Calculated properties

compound; space group; system; functional; remark; surface energy σ [J m⁻²]; measured
(100)-oriented ordered Ta0.5Nb0.5N surface; No. 44; 8.8 Å thick film; PET-MAD-S 1.6 (machine-learned potential); -; 3.38; -
ruthenium cobalt silicide RuCoSi2; No. 4; (100)-oriented surface, 4.6 Å thick film; DFT (LDA); doubtful: it includes the strain energy of another functional's geometry; 3.03; -
hafnium tantalum oxide HfTa2O6; No. 164; (11-20)-oriented surface, 3.6 Å thick film; MACE-MPA-0 (machine-learned potential); -; 0.81; -
Al3Ag intermetallic; No. 221; (111)-oriented surface, 4.7 Å thick film; PET-OMAD-S (machine-learned potential); -; 0.74; -
(001)-oriented B19 TiPt surface; -; 9.6 Å thick film; DFT-r2SCAN; doubtful: it includes the strain energy of another functional's geometry; 1.90; -
(001)-oriented bcc Fe surface; No. 229; 8.5 Å thick film; DFT-PBEsol; doubtful: it includes the strain energy of another functional's geometry; 3.03; Fe (bcc, Im-3m): mean surface energy 2.1 J/m²
palladium nickel silicide PdNiSi2; No. 31; (100)-oriented surface, 3.4 Å thick film; SevenNet-0 (machine-learned potential); -; 0.98; -
(010)-oriented ordered In0.25Ga0.75P0.5As0.5 surface; No. 8; 8.0 Å thick film; DFT-PBEsol; -; 0.70; -
Ag3Cd intermetallic; No. 194; (0001)-oriented surface, 7.1 Å thick film; DFT-PBEsol; -; 0.92; -
(010)-oriented HfSiO4 surface; No. 65; 13.0 Å thick film; DFT-PBE; doubtful: it includes the strain energy of another functional's geometry; 1.25; -
(100)-oriented FeB-type TiSi surface; -; 9.8 Å thick film; DFT-PBE; -; 2.31; -
(11-20)-oriented ordered ZnS0.5Te0.5 surface; No. 160; 6.2 Å thick film; PBE+D3; doubtful: it includes the strain energy of another functional's geometry; 0.52; -